As measured, SnO2 (P42/mnm) has an electron affinity of 5 eV. The (101) face of cassiterite (tin(IV) oxide) (t_film = 8.0 Å) was studied in PBEsol, where its CBM depth below vacuum equals 6.47 eV.
an orthorhombic ScMo5(100) slab in Cmmm, #65 (t_film = 11.1 Å) was studied in optPBE-vdW (remark: doubtful: it includes the strain energy of another functional's geometry), where its surface energy σ equals 2.44 J m⁻².